Simulation summary

* Sc6InGaN8 (#71): DFT-PBE (remark: doubtful: it includes the strain energy of another functional's geometry) enthalpy of mixing ΔH_mix from the Cmmm end members Sc3InN4 and Sc3GaN4 7.126 meV atom⁻¹